DFT results

r2SCAN meta-GGA predicts that CuZn₂InO₄(10-10) in P-3m1, no. 164 has a specific surface energy of 1.03 J m-2. r2SCAN meta-GGA predicts that the (310) surface of GaSbO4 in I41md has a specific surface energy of 1.53 J m-2. r2SCAN meta-GGA gives PbBe₃O₄(100) in Ama2, no. 40 a specific surface energy of 0.53 J m-2. r²SCAN+rVV10 predicts that HgCd₇Te₈(100) in F-43m, no. 216 has a specific surface energy of 0.44 J m-2. r²SCAN+rVV10 gives PbSnP₄N₈(021) in Pc, no. 7 (remark: perhaps lowered by a distortion) a specific surface energy of 1.40 J m-2. r2SCAN meta-GGA predicts that the (11-22) surface of YZrWOs3 in P63mc has a specific surface energy of 2.51 J m-2. r2SCAN meta-GGA gives pyrochlore gadolinium pyrogermanate(111) (remark: may be polar) a specific surface energy of 1.59 J m-2. r²SCAN+rVV10 gives NiPd₇In₂Al₂(001) in Pm, no. 6 (spin polarization neglected) a specific surface energy of 1.73 J m-2. DFT (PBEsol) predicts that CsMg₂Au₄(001) in P4/mmm, no. 123 has a specific surface energy of 0.24 J m-2. r²SCAN+rVV10 gives AuSb₁₆F₄₇(110) in P1, no. 1 a specific surface energy of 0.27 J m-2. r2SCAN meta-GGA gives Au₇Cd(116) in I4/mmm, no. 139 a specific surface energy of 0.90 J m-2. r2SCAN meta-GGA gives GaAs₃O₉(110) in Cc, no. 9 a specific surface energy of 0.73 J m-2. r2SCAN meta-GGA gives Co₃GeSi₅(0001) in P-3m1, no. 164 (spin polarization neglected) a specific surface energy of 0.89 J m-2. r2SCAN meta-GGA predicts that B₈O(0001) in R3m, no. 160 (remark: may be polar) has a specific surface energy of 3.43 J m-2. r2SCAN meta-GGA predicts that ZnTaReON₃(001) in P-4m2, no. 115 has a specific surface energy of 1.67 J m-2. DFT (PBEsol) gives TiVAl₂(100) in I4/mmm, no. 139 a specific surface energy of 1.93 J m-2. r²SCAN+rVV10 gives the (11-1) surface plane of PbVO₃(OH) in P-1, no. 2 a specific surface energy of 0.41 J m-2. r²SCAN+rVV10 predicts that vanadium dioxyfluoride(110) in P2₁/c, no. 14 has a specific surface energy of 0.38 J m-2. r2SCAN meta-GGA predicts that the (11-1) surface of MoO3 in Cc has a specific surface energy of 0.36 J m-2. r2SCAN meta-GGA gives NaPd₅(20-21) in P6/mmm, no. 191 a specific surface energy of 1.27 J m-2. r2SCAN meta-GGA gives the (111) surface of Ni5Pt3 in Cmmm a specific surface energy of 2.05 J m-2. r2SCAN meta-GGA gives BaCu₆Si₂(011) in Cmcm, no. 63 a specific surface energy of 1.19 J m-2. r2SCAN meta-GGA predicts that the (001) surface of TiV2O7 in C2/c has a specific surface energy of 0.35 J m-2. r²SCAN+rVV10 predicts that Ba₄Ag₂As₂SeS(10-14) in P-3m1, no. 164 has a specific surface energy of 0.74 J m-2. r2SCAN meta-GGA gives orthorhombic lanthanum gallate(120) a specific surface energy of 1.30 J m-2. r2SCAN meta-GGA gives Sc₅Se₆S₂(001) in P2₁, no. 4 a specific surface energy of 0.33 J m-2. r2SCAN meta-GGA predicts that eta-aluminum fluoride(100) (remark: may be polar) has a specific surface energy of 2.92 J m-2. r2SCAN meta-GGA predicts that TiSn₇O₁₆(100) in Immm, no. 71 has a specific surface energy of 1.25 J m-2. r2SCAN meta-GGA predicts that TlMo(PO₄)₃(10-11) in R-3, no. 148 (remark: may be polar) has a specific surface energy of 0.86 J m-2. r2SCAN meta-GGA gives chalcopyrite BeGeN₂(110) a specific surface energy of 2.32 J m-2. r2SCAN meta-GGA predicts that Li₂Ga₂TiGeO₈(001) in P222₁, no. 17 has a specific surface energy of 1.27 J m-2. r²SCAN+rVV10 gives D022 vanadium trialuminide(111) a specific surface energy of 2.14 J m-2.